r2SCAN-D4//ωB97X-D3(BJ) run on gas-phase dissociation WOCl4(NCMe) → WCl4(NCMe) + O, NCMe: acetonitrile (remark: not checked against measurements) finished: bond dissociation energy at 0 K = 6.03 eV
r2SCAN-D4//ωB97X-D3(BJ) run on gas-phase dissociation Al(iBu) → Al + iBu (remark: not checked against measurements) finished: bond dissociation energy at 0 K = 2.54 eV
PBE0-D3(BJ)//ωB97X-D3(BJ) run on cleavage of the HfCl(OH)–OH bond in gas-phase HfCl(OH)2 (remark: not checked against measurements; the spin-orbit correction may lower a closed shell slightly too much) finished: bond dissociation energy at 0 K = 5.63 eV
B2GP-PLYP-D3(BJ)//ωB97X-D3(BJ) run on gas-phase dissociation Mg(NMe2) → Mg + NMe2 (remark: not checked against measurements) finished: bond dissociation energy at 0 K = 1.31 eV
PBE0-D3(BJ)//ωB97X-D3(BJ) run on gas-phase dissociation GaCl2(OMe) → GaCl(OMe) + Cl (remark: not checked against measurements) finished: bond dissociation energy at 0 K = 4.13 eV
PBE0-D3(BJ)//ωB97X-D3(BJ) run on the gas-phase dissociation SeMe(SMe) → Se(SMe) + CH3 (remark: not checked against measurements) finished: bond dissociation energy at 0 K = 2.24 eV
r2SCAN-D4//ωB97X-D3(BJ) run on the gas-phase dissociation Ta(O)H → TaO + H (remark: not checked against measurements; a ground state's spin is unsure) finished: bond dissociation energy at 0 K = 2.75 eV
B2GP-PLYP-D3(BJ)//ωB97X-D3(BJ) run on gas-phase dissociation SbH2(NMe2) → SbH2 + NMe2 (remark: not checked against measurements) finished: bond dissociation energy at 0 K = 2.06 eV
PBE0-D3(BJ)//ωB97X-D3(BJ) run on the gas-phase dissociation SnH3(OH) → SnH2(OH) + H (remark: not checked against measurements) finished: bond dissociation energy at 0 K = 3.02 eV
PBE0-D3(BJ)//ωB97X-D3(BJ) run on cleavage of the HfCl(NH3)–Cl bond in gas-phase HfCl2(NH3) (remark: not checked against measurements) finished: bond dissociation energy at 0 K = 4.99 eV
PBE0-D3(BJ)//ωB97X-D3(BJ) run on the gas-phase dissociation SiCl3I → SiCl2I + Cl (remark: not checked against measurements) finished: bond dissociation energy at 0 K = 4.42 eV
ωB97M-V//ωB97X-D3(BJ) run on the gas-phase dissociation SbMe2(iPr) → SbMe(iPr) + CH3 (remark: not checked against measurements) finished: bond dissociation energy at 0 K = 2.54 eV